crystal; space group; case; theory; ΔE_hydrolysis (to H2Se) [eV per H₂O]
RbScInSe3; C2/m; anion: Se; r2SCAN+rVV10; -0.58